Simulation summary

Formula, System, Method, Remark, Reaction energy for infinitely separated reactants and products [eV]
silicon dangling bond with two silicon back bonds and one oxygen back bond near the interface of aluminum-doped HfO₂ on SiO₂/Si(001), "0.4 Å into the Si from interface 4, the lower (001) face of Si against SiO2, total charge 0, reaction: Si• + H2 → Si-H + H", HSE, one path at one site in one model; an end point may not be fully relaxed; this method missed its lab check, 0.88